DFT results

crystal	symmetry	system	method	remark	result
KRuO3	R-3	+4.5% biaxial strain in the (0001) plane, other dimensions held	DFT (LDA)	doubtful: the average over energy may be far from the value at the Fermi level itself, and can even change the other way	density of states within about 0.2 eV of the Fermi level 0.554 states/eV per atom
Co1 Cu1 Sn2	P-3m1	-	vdW-DF	-	formation energy 0.14 eV/atom
Co2 Si2 Ta1	I4/mmm	-	PET-OMat-S (machine-learned potential)	-	volume 12.8 Å³/atom
VMoSi	Pnma	-	HLE17	-	calculated band gap 0.00 eV
Al4 As1 In1 N4	I-4	-	DFT-r2SCAN	-	calculated band gap 2.00 eV
Pt3In2	P63/mmc	-3% uniaxial strain along [1-100]	DFT-PBEsol	doubtful	density of states within about 0.4 eV of the Fermi level 0.220 states/eV per atom
Hf3 Pt4	I4/mmm	using the Ta$_{3}$Pt$_{4}$ cell parameters	DFT-r2SCAN	-	mean distance to the nearest neighbour 2.688 Å; mean distance from the Hf site to its first shell of neighbours 2.954 Å
Ti6Bi2O	C2/m	-	DFT-r2SCAN	-	density 7.671 g/cm³; mean distance to the nearest neighbour 2.435 Å; lattice constant a 11.09 Å; lattice constant b 3.467 Å; lattice constant c 8.118 Å; β of the conventional cell 90.48 °